rVV10 gives LaH2I [R-3m] a softest optical mode frequency at q = 0 (negative if unstable) of 36.60 cm^-1.
PBEsol gives LaPdAuAg [R3m] a softest optical mode frequency at q = 0 (negative if unstable) of 55.32 cm^-1.
PBEsol predicts that tetragonal Ti2RhSi2 [P4/mbm] has a softest optical mode frequency at q = 0 (negative if unstable) of 111.8 cm^-1.
PET-OMAD-S (machine-learned potential) predicts that rhombohedral CsLuTe2 [R-3m] has a softest optical mode frequency at q = 0 (negative if unstable) of 50.95 cm^-1.
MACE-MPA-0 (machine-learned potential) gives tetragonal Ta5Mo4Co [P4/mmm] a softest optical mode frequency at q = 0 (negative if unstable) of 36.46 cm^-1.
PET-OMat-S (machine-learned potential) gives trigonal SrMn2F6 [P-31m] a softest optical mode frequency at q = 0 (negative if unstable) of 96.93 cm^-1.
PBEsol gives tetragonal Hg5S2Se2Te [I-4m2] a softest optical mode frequency at q = 0 (negative if unstable) of 12.15 cm^-1.
PBEsol gives rhombohedral InCrO2 [R-3m] a softest optical mode frequency at q = 0 (negative if unstable) of 58.84 cm^-1.
PBEsol gives cubic NiCuTe [F-43m] a softest optical mode frequency at q = 0 (negative if unstable) of 127.9 cm^-1.
PET-OMat-S (machine-learned potential) gives tetragonal TiTaNiAu [P4mm] a softest optical mode frequency at q = 0 (negative if unstable) of 105.2 cm^-1.
PBEsol predicts that monoclinic CsTlTeSe2 [C2/m] has a softest optical mode frequency at q = 0 (negative if unstable) of 20.55 cm^-1.
PBEsol predicts that tetragonal NiCu2Al [I-4m2] has a softest optical mode frequency at q = 0 (negative if unstable) of 170.1 cm^-1.
PBEsol predicts that rhombohedral Ba2AuO2I [R-3m] has a softest optical mode frequency at q = 0 (negative if unstable) of 41.13 cm^-1.
PBEsol gives orthorhombic RbKPt2O4 [Amm2] a softest optical mode frequency at q = 0 (negative if unstable) of 65.11 cm^-1.
PBEsol predicts that trigonal ScTlGeCl6 [P312] has a softest optical mode frequency at q = 0 (negative if unstable) of 23.06 cm^-1.
MACE-MPA-0 (machine-learned potential) predicts that orthorhombic MgZrCo [Cmcm] (remark: doubtful: it relaxed to a cell whose proportions differ from the given one's by over 8%) has a softest optical mode frequency at q = 0 (negative if unstable) of 81.52 cm^-1.
MACE-MPA-0 (machine-learned potential) gives tetragonal Ti2NbSb [P4/mmm] a softest optical mode frequency at q = 0 (negative if unstable) of 110.6 cm^-1.
SevenNet-0 (machine-learned potential) predicts that trigonal SrBeAsH [P3m1] has a softest optical mode frequency at q = 0 (negative if unstable) of 104.7 cm^-1.
PBEsol predicts that monoclinic Rb2TeO2F4 [C2/m] has a softest optical mode frequency at q = 0 (negative if unstable) of 52.18 cm^-1.
r2SCAN gives tetragonal PdNi4 [I4/mmm] a softest optical mode frequency at q = 0 (negative if unstable) of 107.9 cm^-1.
PBEsol gives trigonal MgBeZnTe3 [P3m1] a softest optical mode frequency at q = 0 (negative if unstable) of 34.51 cm^-1.
PBEsol gives rhombohedral NiAgCu2 [R3m] a softest optical mode frequency at q = 0 (negative if unstable) of 70.44 cm^-1.
SevenNet-0 (machine-learned potential) gives BaMn2C2 [I4/mmm] a softest optical mode frequency at q = 0 (negative if unstable) of 61.80 cm^-1.
PBEsol predicts that cubic MnRuCoSi [F-43m] has a softest optical mode frequency at q = 0 (negative if unstable) of 228.9 cm^-1.